Relaxed structures from a DFT study of one impact of a neutral 50 eV Ar atom on a free sheet of graphene; incident along the normal, on a line that passes 1.10 Å from C at the top and 1.11 Å from C at the top

They can include metastable forms, forms that only their symmetry keeps from distorting, and reference structures, such as a clean host or a free molecule. Many lattices were held, and may come from another functional. Learned potentials proposed many of the starting structures, and made any amorphous part.

A slab after an impact (150 C atoms), relaxed in r2SCAN:
150
Lattice="-18.4104 -10.6292 0 0 -21.2585 0 0 0 14" pbc="T T F"
C -11.046 -17.719 1.602
C -8.599 -17.693 1.645
C -12.264 -17.016 1.602
C -9.823 -16.993 1.605
C -12.247 -15.594 1.604
C -9.808 -15.58 1.624
C -13.465 -14.884 1.644
C -11.031 -14.874 1.623
C -12.279 -19.861 1.732
C -9.838 -19.843 1.701
C -13.502 -19.154 1.732
C -11.059 -19.142 1.659
C -8.62 -19.106 1.677
C -13.49 -17.739 1.658
C -14.708 -17.031 1.7
C -7.371 -16.99 1.718
C -14.678 -15.608 1.675
C -7.358 -15.575 1.743
C -8.58 -14.868 1.69
C -13.47 -13.468 1.716
C -11.028 -13.454 1.688
C -12.251 -12.749 1.742
C -12.284 -21.278 1.837
C -9.847 -21.258 1.833
C -14.727 -19.868 1.836
C -7.408 -19.793 1.772
C -6.173 -19.098 1.84
C -15.928 -17.746 1.832
C -6.149 -17.698 1.817
C -15.88 -14.902 1.771
C -15.894 -13.485 1.838
C -8.575 -13.453 1.756
C -14.694 -12.764 1.816
C -9.804 -12.743 1.755
C -13.509 -21.995 1.914
C -11.061 -21.978 1.893
C -14.735 -21.287 1.914
C -7.447 -21.193 1.915
C -15.944 -19.158 1.891
C -4.906 -17.019 1.939
C -17.072 -15.636 1.915
C -4.901 -15.601 1.946
C -6.126 -14.879 1.857
C -6.123 -13.465 1.917
C -7.351 -12.752 1.869
C -14.728 -11.349 1.938
C -12.264 -11.335 1.856
C -9.81 -11.333 1.868
C -13.502 -10.635 1.946
C -11.041 -10.625 1.916
C -13.506 -23.408 2.006
C -11.039 -23.393 2.027
C -15.961 -21.989 2.004
C -8.624 -21.953 1.96
C -17.182 -19.847 2.025
C -4.953 -19.8 2.009
C -17.142 -17.035 1.96
C -17.112 -12.78 2.008
C -4.896 -12.76 2.038
C -7.355 -11.337 1.978
C -8.582 -10.628 1.978
C -13.508 -9.226 2.05
C -11.044 -9.21 2.037
C -13.507 -26.241 2.141
C -14.742 -25.543 2.125
C -12.273 -25.523 2.129
C -17.191 -24.129 2.124
C -14.737 -24.12 2.061
C -12.267 -24.108 2.053
C -9.797 -24.087 2.148
C -15.963 -23.412 2.061
C -6.254 -21.844 2.128
C -17.187 -21.268 2.051
C -3.704 -19.176 2.127
C -18.403 -19.118 2.147
C -3.69 -17.75 2.068
C -2.467 -17.051 2.149
C -2.458 -15.628 2.127
C -18.232 -14.929 2.128
C -3.677 -14.901 2.05
C -3.675 -13.477 2.078
C -2.449 -12.766 2.142
C -0.003 -12.78 2.14
C -17.197 -11.387 2.125
C 0.001 -11.352 2.127
C -4.895 -11.341 2.13
C -15.969 -10.661 2.067
C -6.129 -10.635 2.12
C -15.975 -9.252 2.149
C -8.587 -9.216 2.12
C -14.746 -8.533 2.127
C -12.276 -8.511 2.077
C -9.816 -8.5 2.129
C -12.273 -7.094 2.142
C -17.231 -29.842 2.223
C -17.216 -28.417 2.219
C -14.744 -28.373 2.159
C -15.981 -27.686 2.183
C -13.512 -27.655 2.151
C -15.971 -26.262 2.158
C -11.041 -26.218 2.183
C -17.201 -25.552 2.157
C -9.811 -25.499 2.233
C -8.558 -23.363 2.171
C -5.009 -21.172 2.158
C -1.261 -17.804 2.223
C -18.396 -17.683 2.171
C -0.033 -17.08 2.219
C -0.018 -15.645 2.183
C -1.231 -14.916 2.159
C -18.274 -13.514 2.157
C -1.225 -13.49 2.151
C -2.444 -11.347 2.186
C -3.67 -10.63 2.223
C -1.216 -10.632 2.182
C -1.209 -9.207 2.232
C -9.812 -7.084 2.223
C -11.046 -6.381 2.187
C -2.527 -19.987 2.282
C -0.059 -19.957 2.272
C -1.285 -19.249 2.272
C -6.135 -9.229 2.264
C -7.366 -8.517 2.264
C -0.076 -0.143 2.282
C -8.578 -26.195 2.377
C -7.302 -24.029 2.426
C -6.125 -23.182 2.435
C -3.941 -22.03 2.446
C -2.594 -21.456 2.427
C -3.667 -9.212 2.35
C -4.908 -8.528 2.417
C -2.428 -8.487 2.376
C -7.374 -7.104 2.417
C -8.586 -6.371 2.351
C -1.19 -6.299 2.426
C -1.044 -4.856 2.435
C -1.139 -2.389 2.447
C -1.315 -0.936 2.427
C -7.365 -25.476 2.561
C -2.411 -7.078 2.561
C -4.677 -23.302 2.713
C -4.916 -7.134 2.657
C -6.162 -6.416 2.657
C -1.872 -3.663 2.715
C -3.668 -6.469 2.841
C -6.209 -5.002 2.841
C -3.796 -5.16 3.272
C -5.012 -4.458 3.272
C -3.061 -3.924 3.254
C -4.309 -3.203 3.253
